{"formula": "α-cristobalite SiO2(101) with 4.9 single silanols per nm²", "case": "band of the rock of CH3 bonded to Si (mixed with the antisymmetric Si-C stretch of CH3 bonded to Si; the 3rd highest in wavenumber of 3 such; one mode per cell) at the reacting site before the step O-SiMe3* + WF6 → O-WF5* + SiMe3F (earlier: SiMe3(NMe2) binds at O-H and loses NMe2 as HNMe2), 1.6 nm² cell", "xc": "DFT-PBEsol", "remark": "not checked against measurements", "infrared intensity (per cell, field normal to the surface) [km/mol]": 0.0}
{"formula": "a single Mn adatom on Rh(111)", "xc": "DFT-PBEsol", "distance to the nearest Rh atom (at the easiest hop's saddle) [Å]": 2.37, "height above the clean surface's outermost atom (at the easiest hop's saddle) [Å]": 1.91, "Bader charge (at the easiest hop's saddle) [e]": 0.63, "magnitude of its Hirshfeld spin moment (at the easiest hop's saddle) [μB]": 4.23}
{"formula": "Mg_3 on H-terminated Si(100)-(2×1), one H per dimer atom", "case": "lowest form found, unreacted with the surface", "xc": "DFT-PBEsol", "remark": "the same calculation in r2SCAN+rVV10 missed its lab check; the intact adatom is only metastable", "binding energy per atom against isolated adatoms (positive if bound) [eV]": 0.23, "energy to detach one atom as an isolated adatom [eV]": 0.37}
{"formula": "the third transition state in the aqueous cleavage of the Si-P bond of Si(OH)3-PH2 (a cluster model of phosphorus-doped silicon) by water", "case": "3 further explicit waters, in pure water, associative path; at this point: H transfer", "xc": "B3LYP-D4/C-PCM", "Si-P distance (bond to the leaving group) [Å]": 3.933, "magnitude of the imaginary frequency [cm-1]": 134}
{"formula": "ferroelectric orthorhombic HfO2", "case": "nearest-neighbor F_{O}–Y_{Hf} pair, charge -1, spin 1/2, on the O site with 3 Hf at a mean 2.10 Å, about C1 symmetry, nucleus: Hf with 6 O at 2.07 to 2.40 Å and 1 F at 2.16 Å, with the most spin", "xc": "PBEsol on HSE06 geometries", "remark": "this charge is never the stable one; the electron may be partly the host's own", "net spin on the atom (in its Voronoi cell) [electrons]": 0.237}
{"formula": "H_i in a-In-Hf-Zn-O (In:Hf:Zn = 3:1:2)", "case": "145-atom sample no. 1", "xc": "r²SCAN + transition-state theory", "remark": "a learned potential made the glass; not checked against measurements", "ratio of the proton's diffusivity to the deuteron's (at 100 °C)": 2.1, "ratio of the proton's diffusivity to the deuteron's (at 200 °C)": 1.9, "ratio of the proton's diffusivity to the deuteron's (at 300 °C)": 1.7, "ratio of the proton's diffusivity to the deuteron's (at 400 °C)": 1.6}
{"formula": "Ga2O3 in the amorphous phase", "case": "Ga atom (bonded to 5 O at 1.90 to 1.96 Å), defect-free, quenched sample 8", "xc": "HSE06 on r²SCAN geometries", "remark": "such values missed their lab check; a learned potential made the glass", "quadrupole coupling C_Q of ⁷¹Ga [MHz]": 28.6}
{"formula": "amorphous In-Zn oxide (In:Zn = 2:1)", "case": "O atom (bonded to 3 In and 1 Zn; 3.15 Å from the defect) at interstitial H (charge +1; as a hydroxyl; nearest metals Zn at 2.4 Å, In at 2.6 Å, In at 2.8 Å, In at 2.8 Å and In at 3.4 Å)", "xc": "LAK on r²SCAN geometries", "remark": "such values missed their lab check; a learned potential made the glass; includes a lasting rearrangement of the glass", "quadrupole coupling C_Q of ¹⁷O [MHz]": -3.08}
{"formula": "amorphous Ga-Zn-O with Ga:Zn = 1:5", "case": "Zn atom (bonded to 4 O; 3.73 Å from the defect) at an O vacancy holding two H (charge 0; as two H on metals; the missing O was bonded to 4 Zn; nearest metals Zn at 1.6 Å, Zn at 2.1 Å, Zn at 2.1 Å, Zn at 2.7 Å and Zn at 3.5 Å)", "xc": "DFT-r2SCAN", "remark": "not checked against measurements; a learned potential made the glass; includes a lasting rearrangement of the glass; with the core hole its sign may differ", "initial-state Zn 1s binding-energy shift (relative to its element's mean in the defect-free film) [eV]": -0.07, "initial-state Zn 1s binding-energy shift (relative to the same atom without the defect) [eV]": 0.01}
{"formula": "θ-Al2O3", "case": "nearest-neighbor Ga_{Al}–H_{i} pair, charge +1, C1 symmetry, local vibrational mode: the 3rd highest of 3, a bend or wag of H across its bonds to O and O", "xc": "HSE06 at r²SCAN's lattice", "harmonic wavenumber (100-site cell, one k-point) [cm-1]": 1446}
{"formula": "InF3(01-12)", "case": "ligand transfer F* + SOCl2 → Cl* + SOFCl, which hands Cl to a top In atom (originally bonded to 6 F), 1.17 nm² cell", "xc": "transition-state theory on HSE06-D3(BJ)//r²SCAN+rVV10", "remark": "r2SCAN+rVV10 missed its lab check on barriers; the barrier may be largely the molecule's release from another site", "log10 of the rate of crossing the barrier in s⁻¹ (from the gas at 1 Torr, per free site, 150 °C)": -0.5, "log10 of the rate of crossing the barrier in s⁻¹ (from the gas at 1 Torr, per free site, 250 °C)": -0.2, "log10 of the rate of crossing the barrier in s⁻¹ (from the gas at 1 Torr, per free site, 350 °C)": 0.1, "log10 of the rate constant of crossing the barrier in s⁻¹ (from the adsorbed state, 150 °C)": 5.5, "log10 of the rate constant of crossing the barrier in s⁻¹ (from the adsorbed state, 250 °C)": 7.0, "log10 of the rate constant of crossing the barrier in s⁻¹ (from the adsorbed state, 350 °C)": 8.0}
{"formula": "GaAs", "case": "nearest-neighbor Ga_{As}–Zn_{Ga} pair, in its lowest form at each charge", "xc": "DD-r²SCAN", "lowest principal value of the elastic dipole (positive if it expands the crystal) (charge -1, Fermi level at the valence band top) [eV]": -3.4, "middle principal value of the elastic dipole (positive if it expands the crystal) (charge -1, Fermi level at the valence band top) [eV]": 6.2, "highest principal value of the elastic dipole (positive if it expands the crystal) (charge -1, Fermi level at the valence band top) [eV]": 6.2}